First-principles data

Within r2SCAN+D3(BJ), Zn incorporated on the Hg sublattice (Zn_Hg) in monoclinic CdHg₂S₃ in C2 (substituted fraction x = 1/8) is found to have a theoretical width of the largest electronic gap close to E_F of 1.586 eV and a theoretical energy gap between occupied and unoccupied states of 1.586 eV.
Within hybrid DFT (HSE06), the (10-10) surface of Ca3AuSn3Ge2 in P-62m (13.0 Å film) is found to have a theoretical E_gap of 0.00 eV.